First-principles data

Calculations on ZnCd3Te4 [R3m] with Stillinger-Weber (force field) yield a C44 of 17.05 GPa, a Voigt-Reuss-Hill Poisson ratio ν_VRH of 0.309, a longitudinal sound speed in the polycrystalline material of 3.520 km/s, a v_t (polycrystal) of 1.851 km/s and a Debye temperature (elastic) of 193.2 K.
Calculations on YScO3 [R3c] with PET-OMAD-S (machine-learned potential) yield a C44 of 75.00 GPa, a Voigt-Reuss-Hill Poisson ratio ν_VRH of 0.291, a longitudinal sound speed in the polycrystalline material of 7.196 km/s, a v_t (polycrystal) of 3.905 km/s and a Debye temperature (elastic) of 557.1 K.